Simulation summary

When a surface Al atom (bonded to 4 O, and to O of the adsorbate; 1.8 Å below the adsorbate-free surface's top heavy atom) beside intact adsorbed Hf(OiPr)4 on non-crystalline Al2O3 carrying 7.2 OH per nm² of surface (surface concentration Γ = 0.45 nm⁻²) is calculated with PBEsol ΔSCF on r²SCAN+rVV10 geometries (remark: its lab check passed, but had no case like this; one small patch, and a learned potential made the glass; the surface is metastable, as it has a lower form), the core-level Al 2p3/2 binding-energy shift (relative to the substrate's own line) is 0.28 eV.